Calculated properties

BaZnSiO4 [Pna21] by r2SCAN => B0 88 GPa
CaBe2Sb2 [C2/m] by HSE06 => calculated smallest direct band-gap energy Eg,dir 1.40 eV, calculated band gap including spin-orbit coupling 0.37 eV, volumetric mass density 4.56 g/cm^3, formation energy with respect to competing phases 44 meV/atom
GeSi4C5 [I-4] by HSE06 => calculated smallest direct band-gap energy Eg,dir 2.92 eV
ZrWRe2N6 [Ama2] by HSE06 => calculated band gap 0.42 eV
HfIr3H [Pm-3m] by r2SCAN => G 180 GPa, Young modulus 450 GPa
ThBi2 [P4/nmm], start: r²SCAN by G0W0 from r2SCAN => excited-electron lifetime at 2 eV from one-shot GW 21.9 fs, G₀W₀ IMFP for 2 eV electrons 2.2 nm, hot-hole lifetime at 2 eV (G0W0) 5.4 fs, inelastic mean free path (IMFP) of 2 eV holes from G₀W₀ 1.9 nm, G₀W₀ IMFP for 5 eV electrons 0.6 nm
RbSnBi [Pnma] by r2SCAN => volumetric mass density 5.27 g/cm^3, formation energy with respect to competing phases 23 meV/atom, atomisation energy per atom 2.43 eV per atom
Nb2VSi6 [C222] by r2SCAN => average volume per atom 13.9 Å³ per atom
K2NiF4-type barium orthostannate by DD-r2SCANH with spin-orbit coupling => excess of the smallest direct bandgap over the fundamental bandgap at the DD-r2SCANH level 0.32 eV
KCaAg8Au2 [Pmmm], (001) surface plane, same facet, different termination by PBEsol => workfunction 2.81 eV
NbBi [P4/nmm] by r2SCAN => electrical resistivity of a square nanowire 8 nm wide at 300 K (r2SCAN) 53.6 micro-ohm cm
V2W3O14 [P21/m] by r2SCAN+U => formation energy per atom -2.22 eV per atom